Calculated properties

DFT (LDA) gives a slab cut parallel to the (11-20) plane of TaN (thickness ≈ 7 Å) a density of states within about 0.2 eV of the Fermi level of 0.531 states/eV per atom.

DFT (LDA) gives the (110) surface of PtNiSi2 in P4mm (9.2 Å film) a density of states within about 0.2 eV of the Fermi level of 0.212 states/eV per atom.

DFT-r2SCAN predicts that the (110) surface of alpha-WB in I41/amd (5.6 Å film) has a density of states within about 0.2 eV of the Fermi level of 0.435 states/eV per atom.

PBE+D3(BJ) gives a two-dimensional crystal of orthorhombic WTe<sub>2</sub> (3 ML) a density of states within about 0.2 eV of the Fermi level of 0.202 states/eV per atom.

DFT-r2SCAN gives the (010) surface of NiCu5 in C2/m (15.1 Å film) (remark: doubtful) a density of states within about 0.2 eV of the Fermi level of 0.423 states/eV per atom.

vdW-DF-cx gives PdTa<sub>2</sub>Se<sub>6</sub> in C2/m, monoclinic a density of states within about 0.2 eV of the Fermi level of 0.145 states/eV per atom.

DFT (LDA) predicts that the (100) facet of CoFe<sub>2</sub> in Fmmm, orthorhombic (5.6 Å thick) has a density of states within about 0.2 eV of the Fermi level of 1.222 states/eV per atom, a spin polarisation near the Fermi level of -51.88 % and a largest spin moment on one atom of 2.940 μB.

WC gives the (010) surface of TiAl2 in Cmmm (18.2 Å film) a density of states within about 0.2 eV of the Fermi level of 0.469 states/eV per atom.

DFT-PBEsol gives the (100) facet of D023 Al<sub>3</sub>Zr (6.0 Å thick) a density of states within about 0.2 eV of the Fermi level of 0.709 states/eV per atom.

DFT-PBE gives MoSi2-type AlAu<sub>2</sub> in I4/mmm, tetragonal a density of states within about 0.2 eV of the Fermi level of 0.236 states/eV per atom and a mean Fermi velocity of 11.64 10⁵ m/s.

DFT-PBE gives Ga<sub>2</sub>In<sub>3</sub>Te<sub>3</sub>Se<sub>2</sub> in C2/m, monoclinic a density of states within about 0.2 eV of the Fermi level of 0.434 states/eV per atom.

DFT-r2SCAN predicts that a two-dimensional crystal of TiSTe in P3m1, trigonal (4 ML) (remark: doubtful) has a density of states within about 0.2 eV of the Fermi level of 0.320 states/eV per atom.

DFT-PBE predicts that ZnCu in R-3m, rhombohedral has a density of states within about 0.2 eV of the Fermi level of 0.273 states/eV per atom and a mean Fermi velocity of 11.51 10⁵ m/s.

r2SCAN+D3(BJ) gives a sheet of MoTe2 in P21/m (2 layers) (remark: doubtful: the average over energy may be far from the value at the Fermi level itself, and can even change the other way) a density of states within about 0.2 eV of the Fermi level of 0.198 states/eV per atom.

PBE+D3(BJ) predicts that a sheet of NbWS2Se2 in Cm (1 layer) has a density of states within about 0.2 eV of the Fermi level of 0.540 states/eV per atom.

PBE+rVV10L gives the (110) surface of SrPdCdGa2 in P4/nmm (8.8 Å film) (remark: doubtful) a density of states within about 0.2 eV of the Fermi level of 0.451 states/eV per atom.

DFT-PBE gives InGaAsSb in R3m, rhombohedral a density of states within about 0.2 eV of the Fermi level of 0.115 states/eV per atom.

PBE+rVV10L gives a sheet of mackinawite (FeS) in P4/nmm (3 layers) (remark: doubtful) a density of states within about 0.2 eV of the Fermi level of 0.531 states/eV per atom.

DFT (LDA) predicts that the (100) facet of D0a Ni<sub>3</sub>Ta (8.5 Å thick) has a density of states within about 0.2 eV of the Fermi level of 0.710 states/eV per atom.

PBE+rVV10L gives MoReS2Se2 in Cm a density of states within about 0.2 eV of the Fermi level of 0.415 states/eV per atom.

DFT-r2SCAN predicts that a (110) film of ScRu (about 9 Å thick, with Al for the outermost Sc) has a density of states within about 0.2 eV of the Fermi level of 0.934 states/eV per atom.

DFT-PBEsol gives the (001) facet of tetragonal WSi<sub>2</sub> (11.7 Å thick) a density of states within about 0.2 eV of the Fermi level of 0.511 states/eV per atom.

DFT-PBE gives the (010) surface of ZrTiSi2 in Pmn21 (13.5 Å film) a density of states within about 0.2 eV of the Fermi level of 0.568 states/eV per atom.

DFT-PBE predicts that the (110) surface of RuFe in Pm-3m (10.5 Å film) has a density of states within about 0.2 eV of the Fermi level of 1.441 states/eV per atom, a spin polarisation near the Fermi level of 0.70 % and a largest spin moment on one atom of 2.827 μB.

DFT-PBE gives ordered NiGe<sub>0.5</sub>Si<sub>0.5</sub> in Pmn2<sub>1</sub>, orthorhombic a density of states within about 0.2 eV of the Fermi level of 0.289 states/eV per atom.

DFT-PBEsol gives the (110) facet of Ta<sub>2</sub>HfC<sub>3</sub> in I4/mmm, tetragonal (4.5 Å thick) a density of states within about 0.2 eV of the Fermi level of 0.358 states/eV per atom.

DFT-PBEsol predicts that the (010) facet of ReSb<sub>4</sub> in P-1, triclinic (19.4 Å thick) has a density of states within about 0.2 eV of the Fermi level of 0.453 states/eV per atom.

DFT-r2SCAN gives a sheet of MoPI in P63mc (3 layers) a density of states within about 0.2 eV of the Fermi level of 0.384 states/eV per atom.

DFT (LDA) gives a two-dimensional crystal of YCl in R-3m, rhombohedral (3 ML) a density of states within about 0.2 eV of the Fermi level of 1.569 states/eV per atom.

DFT-PBEsol gives a slab cut parallel to the (010) plane of MoTi (~9 Å thick ({110} of the parent cubic lattice), outermost Ti replaced by Cu) a density of states within about 0.2 eV of the Fermi level of 1.075 states/eV per atom.

DFT-PBE predicts that Cu<sub>2</sub>Co<sub>3</sub> in C2/m, monoclinic has a density of states within about 0.2 eV of the Fermi level of 0.988 states/eV per atom, a spin polarisation near the Fermi level of -68.50 % and a largest spin moment on one atom of 1.613 μB.

DFT-PBEsol gives the (100) facet of Ga<sub>2</sub>BaLi<sub>2</sub> in I4/mmm, tetragonal (7.4 Å thick) (remark: doubtful) a density of states within about 0.2 eV of the Fermi level of 0.438 states/eV per atom.